amorphous SiO2 with 4.1 OH per nm², band of the N-C stretch of CH2 bonded to C and N (mixed with the N-C stretch of CH3 bonded to N; the higher in wavenumber of 2 such; one mode per cell) at the reacting site before the step (O)2Hf(NEtMe)2* + H2O → (O)2Hf(NEtMe)(OH)* + HNEtMe (earlier: Hf(NEtMe)4 binds at O-H and loses NEtMe as HNEtMe, then the grafted group loses NEtMe as HNEtMe to another O-H), 1.5 nm² cell by PBEsol (remark: not checked against measurements; one small patch, and a learned potential made the glass; rough, from few k-points) -> infrared intensity (per cell, summed over both in-plane directions) 59 km/mol
Si(100)-(2×1), with one H on each dimer atom, band of the symmetric Ir-O stretch of O bonded to C and Ir (mixed with the C-C stretch of CH3 bonded to C; one mode per cell) at the reacting site after the step Si-H* + Ir(acac)3 → Si-Ir(acac)2* + Hacac, 1.2 nm² cell by r²SCAN+rVV10 (remark: not checked against measurements; the product may have lower forms) -> infrared intensity (per cell, field normal to the surface) 0.0 km/mol
β-phase Si$_3$N$_4$ (0001) surface with areal densities of 6.0 NH$_2$/nm² and 6.0 NH/nm², band of the wag of NH2 bonded to two Si (one mode per cell) at the reacting site after the step N-MoF5* + N2H4 → N-MoF4(NHNH2)* + HF (earlier: MoF6 binds at N-H and loses F as HF; one surface proton had also moved), 1.5 nm² cell by rev-vdW-DF2 (remark: not checked against measurements; the product may have lower forms) -> infrared intensity (per cell, field normal to the surface) 13 km/mol
amorphous InGaZnO4 with 6.9 OH per nm², band of the bend of OH bonded to Al, Ga and In (the higher in wavenumber of 2 such; one mode per cell) at the reacting site after the step O-H* + O-AlMe2* → (O)2AlMe* + CH4 (earlier: AlMe3 monomer binds at O-H and loses Me as CH4), 1.2 nm² cell by PBEsol (remark: not checked against measurements; one small patch, and a learned potential made the glass; another conformer than in r2SCAN+rVV10; the product may have lower forms; rough, from few k-points) -> infrared intensity (per cell, summed over both in-plane directions) 44 km/mol